DFT results

Crystal	Symmetry	Theory	Remark	Result
Dy3Cu3Sb4	I-43d	DFT-PBE	-	enthalpy of formation -0.73 eV per atom
V3RuOs2Be2	C2	DFT-PBE	-	mean atomic volume 12.4 Å3/atom
cubic KHgCl3	Pm-3m, No. 221	HSEsol	-	magnetization M 0.00 Bohr magnetons per atom
Sr2BeP2	Ibam	LAK	-	ρ 3.47 g/cm3; decomposition energy (negative if stable) -54 meV per atom
Ba2Er2Se3S2	Cmc21	DFT-PBE	-	ρ 5.72 g/cm3
orthorhombic Y2ScPt3	Pnma, No. 62	DFT-r2SCAN	-	magnetization M 0.00 Bohr magnetons per atom
monoclinic Cu2V4O11	C2/m, No. 12	DFT-r2SCAN	-	mean atomic volume 11.8 Å3/atom
ScMn3FePt5	I41md	DFT-r2SCAN	the magnetic order is undecided	largest atomic magnetic moment 3.98 Bohr magnetons; magnetization 0.00 T; absolute DOS spin polarization at EF 0.0 %; energy by which FM order is favored over the best competing order -72 meV per magnetic atom